Within HSE06 on r2SCAN geometries, an O atom (bonded to 2 In and 1 Ga; 2.39 Å from the defect) at interstitial H (charge -1; as H on metal; nearest metals Ga at 1.6 Å, Ga at 2.0 Å, In at 2.6 Å, Zn at 3.5 Å and Zn at 3.5 Å) in InGaZnO₄ quenched into the amorphous state at 270 K ps⁻¹ (remark: such values missed their lab check; a learned potential made the glass; usually not the lowest form at this charge) is found to have a nuclear quadrupole coupling constant C_Q of ¹⁷O of 6.01 MHz.